Simulation summary

1. Ga2Se5 (C2/m, monoclinic): rVV10 volume 25.8 Å³ per atom
2. B5As3Sb2 (C2), Sn substituting for Sb, 1 in 6: r2SCAN meta-GGA calculated widest gap near the Fermi level 1.078 eV, calculated gap between filled and empty levels 0.000 eV
3. Ca4FeO5(110) surface (I4/m, tetragonal), 10.4 Å slab: PBEsol+U (remark: doubtful: it includes the strain energy of another functional's geometry) surface energy 0.72 J/m²
4. Sn2PtS3Se3 (P3m1, trigonal), P substitutional on Se (site 1 of 3), 1 of 12 replaced: r2SCAN+D3(BJ)-ATM net spin moment of the cell 1 μB, largest spin moment on one atom 0.318 μB
5. La2AuSb4 (P-4m2, tetragonal), neutral vacant Au site, pure-element reservoirs, 28-atom supercell: HSE06 hybrid DFT (remark: doubtful: it includes the strain energy of another functional's geometry) defect formation energy 1.24 eV
6. Sr6MgAg(100) surface (I4/mmm, tetragonal), 8.6 Å slab: HSE06 hybrid DFT density of states within about 0.2 eV of the Fermi level 0.994 states/eV per atom
7. Mg2Rh6C(111) surface (Fm-3m, cubic), 13.6 Å slab: r2SCAN+D3(BJ) density of states within about 0.2 eV of the Fermi level 0.745 states/eV per atom
8. Y4CSeS2 (P2/m, monoclinic), I substitutional on S (site 2 of 2), 1 of 8 replaced: PET-MAD-S 1.6 (machine-learned potential) substitution energy 2.18 eV
9. Hf5ZrO2 (C2, monoclinic): MACE-MPA-0 (machine-learned potential) shear modulus (Hill average) 61.99 GPa, Young's modulus (Hill average) 165.9 GPa, highest zone-centre vibration of the computed cell 399.2 cm⁻¹, energy of mixing from Zr3O and Hf3O in the R-3c structure 3.143 meV/atom, Poisson's ratio (Hill average) 0.338, longitudinal speed of sound in a polycrystal 4.564 km/s
10. BaMgAu (P4/nmm, tetragonal): WC density of states within about 0.2 eV of the Fermi level 0.713 states/eV per atom
11. In3Al2NP4 (Cm, monoclinic), neutral In interstitial, 30 atoms per supercell: SCAN+rVV10 net spin moment of the cell 1 μB, largest spin moment on one atom 0.138 μB
12. Pd5Zn4Al(110) surface (P4/mmm, tetragonal), 8.8 Å slab: r2SCAN+SOC calculated band gap 0.00 eV
13. La3Pd2CuIn3 (P31m, trigonal), neutral Cu-on-In antisite, pure-element reservoirs, 27-atom supercell: DFT (PBEsol) defect formation energy 1.24 eV
14. Ba2CaAg2S4 (C2/m, monoclinic): MACE-MPA-0 (machine-learned potential) shear modulus (Hill average) 20.38 GPa, Young's modulus (Hill average) 53.17 GPa, Poisson's ratio (Hill average) 0.304, longitudinal speed of sound in a polycrystal 3.881 km/s, transverse speed of sound in a polycrystal 2.058 km/s, elastic Debye temperature 233.4 K
15. NaAg4Cl5(100) surface (I4/mmm, tetragonal), 7.7 Å slab: mTASK electron affinity 2.30 eV
16. Rb2Zn3O4 (C2/c, monoclinic), neutral vacant Zn site (site 2 of 2), 36 atoms per supercell: DFT-LDA calculated widest gap near the Fermi level 1.577 eV, calculated gap between filled and empty levels 0.000 eV